Computed values

polar o-Hf0.5Zr0.5O2 with 6.25% of the cations replaced by Y and 1.56% of the O sites left vacant as compensation, (001) layer under equibiaxial strain of 0%, one Hf15Zr15Y2O63 special quasi-random cell, domain-wall-free polarization reversal through the tetragonal phase by DFT-PBEsol (remark: not checked against measurements) => energy barrier for polarization reversal 45.4 meV per formula unit, energy difference between the reversed and initial states at fixed dopant positions 14.9 meV per formula unit, P_s = ΔP/2 along the c axis 49.3 μC cm⁻²
*CH3NCH2 → *CH3N + *CH2 on the Si-terminated (111) facet of CoSi2 by rev-vdW-DF2 (remark: this method missed its lab check) => barrier height from the adsorbed reactant to the transition state 1.02 eV, TS energy vs. gas-phase reactant -0.48 eV
gaseous SiHBr2, name: dibromosilyl radical by ωB97X-D3(BJ) => d(Si–H) 1.485 Å, distance from central Si to ligand Br 2.205 Å, Br–Si–Br angle 110 °, bond angle ∠(Br–Si–H) 108 °
the aqueous equilibrium [In(NH3)3(H2O)3]³⁺ ⇌ [In(NH3)3(OH)(H2O)2]²⁺ + H⁺ by LC-ωPBE-D3(BJ)/SMD//B3LYP-D4 with no outer waters and a literature proton hydration energy (remark: the same calculation in ωB97M-V/SMD missed its lab check; the method's mean absolute error on like measurements is 4.1 log units) => negative base-10 logarithm of the acid dissociation constant at 25 °C 4.1
amorphous InZnO_x (In/Zn = 1/2), Zn atom (bonded to 5 O at 1.96 to 2.32 Å), defect-free, melt-quenched sample 1 by HSE06 on r2SCAN geometries (remark: such values missed their lab check; a learned potential made the glass) => ⁶⁷Zn quadrupole coupling C_Q (eQV_zz/h) -20.4 MHz
gaseous MoCp2(OH)⁺, cation of: bis(cyclopentadienyl)(hydroxo)molybdenum by ωB97M-V//ωB97X-D3(BJ) => ground state multiplicity M 1
GaSb (F-43m, No. 216), (111) ISF, 2×10²⁰ h⁺/cm³ in the valence band by HSE06 on r2SCAN geometries (remark: not checked against measurements) => planar fault energy 41.5 mJ/m²
wurtzite AlN alloyed with Be at 8.33% of the metal sites and O at 8.33% of the non-metal sites, zero external stress, single Al44Be4N44O4 SQS cell, concerted ferroelectric switching via layered hexagonal geometry by HSE06 on r2SCAN+rVV10 geometries (remark: not checked against measurements) => energy barrier for polarization reversal 220.1 meV per formula unit